Simulation summary

compound, system, functional, remark, result
"fluorinated anatase TiO2(101), with 5.2 terminal F and 5.2 bridging F per nm², after adsorbing 5.2 HF per nm²", cell area 1.16 nm², r2SCAN+rVV10, "a rebuilt layer, which a real surface needn't reach", "mean Bader charge of lifted surface Ti bonded to 1 F from the added atoms, before modification 2.38 e; mean net Bader charge after modification, lifted surface Ti atoms bonded to 1 added F atoms 2.43 e; mean length of the intact back bonds to F, O before the modification (lifted surface Ti bonded to 1 F of the added atoms) 1.948 Å; mean length of the intact back bonds to F, O after the modification (lifted surface Ti bonded to 1 F of the added atoms) 2.001 Å"
bare SrO-terminated tetragonal SrTiO3(001) after adsorption of 2.5 HBr per nm², cell area 1.21 nm², r2SCAN+rVV10, -, "mean net atomic charge (Bader) before modification, surface Sr that gains 1 added Br neighbours 1.61 e; final-state mean Bader charge of surface strontium bonded to 1 added Br 1.62 e; initial mean bond distance to back-bonded O neighbours, intact bonds, for surface Sr that takes up 1 added Br 2.674 Å; post-modification average Sr–O back-bond distance (unbroken bonds) at surface Sr sites with 1 added Br 2.695 Å"
restructured bare (0001) surface of β-Si3N4 following adsorption of 4.0 hydrogen atoms per square nanometer, cell area 1.50 nm², r2SCAN+rVV10, -, "mean net atomic charge (Bader) before modification, surface Si that gains 1 added H neighbours 3.05 e; final-state mean Bader charge of surface silicon bonded to 1 added H 3.09 e; initial mean bond distance to back-bonded N neighbours, intact bonds, for surface Si that takes up 1 added H 1.696 Å; post-modification average Si–N back-bond distance (unbroken bonds) at surface Si sites with 1 added H 1.774 Å"
"a rearranged form of bare C54-TiSi2(001), after adsorbing 3.8 N per nm²", 1.57 nm² cell, r2SCAN+rVV10, "a rebuilt layer, which a real surface needn't reach", "mean net atomic charge (Bader) before modification, surface Ti that gains 1 added N neighbours 1.25 e; final-state mean Bader charge of surface titanium bonded to 1 added N 1.32 e; mean interatomic distance prior to modification along the retained back-bonds to Si and Ti neighbours, for surface Ti later bound to 1 newly introduced N 2.696 Å; ⟨d⟩ after modification (intact back bonds to Si and Ti, surface Ti with 1 added N) 2.697 Å"